DFT results

Formula & Case & Theory & Total spin population on the C atoms [electrons] & Total spin population on the Mg atoms [electrons] & Total spin population on the S atoms [electrons] & Total spin population on the Si atoms [electrons] \\
\hline
4H-SiC & magnesium–sulfur defect pair (Mg$_\text{Si}$–S$_\text{C}$), 4H, q = +1, S = 1/2, C(k) and Si(k) sites, approximately C1 symmetry & HSE & 0.92 & 0.05 & 0.01 & 0.02 \\